Calculated properties

crystal, system, theory, remark, result
"a-InGaZnO4 (low density, 5.24 g/cc)", "Ga atom (bonded to 4 O at 1.81 to 1.88 Å) (the 2nd highest in coupling of 4 such), quenched sample no. 3, free of defects", LAK on r2SCAN geometries, such values missed their lab check; a learned potential made the glass, ⁷¹Ga C_Q -9.0 MHz
Ga2O3 with an amorphous structure, "Ga atom (bonded to 4 O; 3.39 Å from the defect) at interstitial H (charge +1; as a hydroxyl; nearest metals Ga at 2.4 Å, Ga at 2.6 Å, Ga at 2.6 Å, Ga at 3.1 Å and Ga at 3.4 Å)", HSE06 on r2SCAN geometries, such values missed their lab check; a learned potential made the glass; includes a lasting rearrangement of the glass, ⁷¹Ga C_Q 28.2 MHz
"In-Ga-Zn oxide (amorphous, 5:1:6 metal atomic ratio)", "Ga atom (bonded to 4 O at 1.82 to 1.92 Å), quenched sample no. 2, free of defects", HSE06 on r2SCAN geometries, such values missed their lab check; a learned potential made the glass, ⁷¹Ga C_Q -16.6 MHz
amorphous In-Ga-Zn oxide (In:Ga:Zn = 1:3:2), "Ga atom (bonded to 5 O at 1.85 to 2.03 Å), defect-free, quenched sample 7", r²SCAN, such values missed their lab check; a learned potential made the glass, ⁷¹Ga C_Q 5.2 MHz; ηQ 0.75
"In-Ga-Zn oxide (amorphous, 1:2:1 metal atomic ratio)", "Ga atom (bonded to 4 O; to 5 O without the defect; 3.72 Å from the defect) at interstitial H (charge +1; as a hydroxyl; nearest metals Zn at 2.5 Å, Zn at 2.5 Å, Zn at 2.5 Å, Ga at 3.2 Å and Ga at 3.2 Å)", LAK on r2SCAN geometries, such values missed their lab check; a learned potential made the glass, ⁷¹Ga C_Q 26.0 MHz
"In-Ga-Zn oxide (amorphous, 1:1:2 metal atomic ratio)", "Ga atom (bonded to 4 O; 3.79 Å from the defect) at an O vacancy (charge +2; the missing O was bonded to 1 In, 1 Ga and 2 Zn; nearest metals Zn at 2.4 Å, In at 2.5 Å, Zn at 2.7 Å, Zn at 2.9 Å and Ga at 3.0 Å)", HSE06 on r2SCAN geometries, such values missed their lab check; a learned potential made the glass; includes a lasting rearrangement of the glass, ⁷¹Ga C_Q -11.3 MHz
amorphous Ga-Zn oxide (Ga:Zn = 5:1), "Ga atom (bonded to 4 O; 3.75 Å from the defect) at an O vacancy (charge 0; the missing O was bonded to 3 Ga; nearest metals Ga at 1.5 Å, Ga at 1.6 Å, Ga at 2.2 Å, Ga at 3.4 Å and Ga at 3.7 Å)", LAK on r2SCAN geometries, such values missed their lab check; a learned potential made the glass, ⁷¹Ga C_Q 26.8 MHz
amorphous Ga-Zn oxide (Ga:Zn = 2:1), "Ga atom (neighbours O at 1.83, 1.87 and 1.94 Å; H at 1.56 Å; nearest metal Zn at 2.85 Å; 1.56 Å from the defect) at an O vacancy holding two H (charge 0; as two H on metals; the missing O was bonded to 3 Ga; nearest metals Ga at 1.6 Å, Ga at 2.2 Å, Ga at 3.1 Å, Zn at 3.2 Å and Ga at 3.3 Å)", r²SCAN, such values missed their lab check; a learned potential made the glass, ⁷¹Ga C_Q 26.3 MHz; ηQ 0.81
"In-Ga-Zn oxide (amorphous, 4:2:3 metal atomic ratio)", "Ga atom (with a share of the trapped electrons; neighbours O at 1.88, 1.93 and 1.94 Å; nearest metal Zn at 2.46 Å; 3.49 Å from the defect) at interstitial H (charge -1; as a hydroxyl; nearest metals In at 2.3 Å, In at 2.5 Å, Zn at 2.5 Å, In at 2.6 Å and In at 2.8 Å)", LAK on r2SCAN geometries, "such values missed their lab check; a learned potential made the glass; metals trap two of the electrons, and in HSE06 such forms are almost never as stable as charge +1", ⁷¹Ga C_Q -29.6 MHz; ηQ 0.24
"In-Ga-Zn oxide (amorphous, 2:1:1 metal atomic ratio)", "Ga atom (bonded to 4 O; 2.80 Å from the defect) at an O vacancy holding two H (charge +2; as one H on metal and a hydroxyl; the missing O was bonded to 2 In and 2 Zn; nearest metals Zn at 1.9 Å, In at 2.2 Å, In at 2.2 Å, Zn at 2.6 Å and Zn at 3.5 Å)", LAK on r2SCAN geometries, such values missed their lab check; a learned potential made the glass, ⁷¹Ga C_Q -20.5 MHz
"In-Ga-Zn oxide (amorphous, 2:3:1 metal atomic ratio)", "Ga atom (bonded to 5 O at 1.84 to 2.18 Å), quenched sample no. 1, free of defects", HSE06 on r2SCAN geometries, such values missed their lab check; a learned potential made the glass, ⁷¹Ga C_Q -17.7 MHz
"In-Ga-Zn oxide (amorphous, 3:1:2 metal atomic ratio)", "Ga atom (bonded to 4 O; 2.49 Å from the defect) at an O vacancy holding two H (charge +2; as one H on metal and a hydroxyl; the missing O was bonded to 2 In, 1 Ga and 1 Zn; nearest metals In at 2.0 Å, In at 2.2 Å, Ga at 2.2 Å, Zn at 2.9 Å and Ga at 3.4 Å)", r²SCAN, such values missed their lab check; a learned potential made the glass, ⁷¹Ga C_Q -12.0 MHz; ηQ 0.83
amorphous In-Ga mixed oxide with a molar In-to-Ga ratio of 1:5, "Ga atom (bonded to 5 O; 3.52 Å from the defect) at interstitial H (charge +1; as a hydroxyl; nearest metals In at 2.4 Å, Ga at 2.5 Å, In at 2.6 Å, Ga at 3.0 Å and Ga at 3.4 Å)", LAK on r2SCAN geometries, such values missed their lab check; a learned potential made the glass, ⁷¹Ga C_Q -12.5 MHz
"In-Ga-Zn oxide (amorphous, 1:4:1 metal atomic ratio)", "Ga atom (bonded to 4 O; 3.58 Å from the defect) at interstitial H (charge +1; as a hydroxyl; nearest metals Ga at 2.5 Å, Zn at 2.5 Å, In at 3.0 Å, Ga at 3.4 Å and In at 3.4 Å)", r²SCAN, such values missed their lab check; a learned potential made the glass, ⁷¹Ga C_Q 19.4 MHz; ηQ 0.38
"In-Ga-Zn oxide (amorphous, 2:2:1 metal atomic ratio)", "Ga atom (bonded to 5 O; 3.17 Å from the defect) at interstitial H (charge -1; as a hydroxyl; nearest metals Zn at 2.4 Å, Ga at 2.5 Å, In at 2.5 Å, In at 3.0 Å and Ga at 3.2 Å)", HSE06 on r2SCAN geometries, "such values missed their lab check; a learned potential made the glass; it may ionize in a larger cell; metals trap two of the electrons, and in HSE06 such forms are almost never as stable as charge +1", ⁷¹Ga C_Q -16.5 MHz
amorphous In-Ga oxide (In:Ga = 1:2), "Ga atom (bonded to 4 O; to 5 O without the defect; 2.25 Å from the defect) at an O vacancy holding one H (charge -1; as H on metal; the missing O was bonded to 4 Ga; nearest metals Ga at 1.7 Å, Ga at 2.0 Å, Ga at 2.2 Å, Ga at 2.2 Å and Ga at 3.3 Å)", r²SCAN, "such values missed their lab check; a learned potential made the glass; it may ionize in a larger cell; metals trap two of the electrons, and in HSE06 such forms are almost never as stable as charge +1", ⁷¹Ga C_Q 19.4 MHz; ηQ 0.56